{"formula": "Mn3Fe(10-11) slab", "sg": "P63/mmc", "case": "11.5 Å thick film", "xc": "hybrid DFT (HSE06)", "remark": "doubtful: it includes the strain energy of another functional's geometry", "surface energy γ [J m⁻²]": 3.27}
{"formula": "La3SbO3", "sg": "P-1", "case": "Sb-site Ge, substitution level 1/4", "xc": "DFT (r2SCAN)", "remark": "doubtful", "total spin moment per cell [Bohr magnetons]": 0.333, "highest spin magnetic moment among all atomic sites [Bohr magnetons]": 0.117}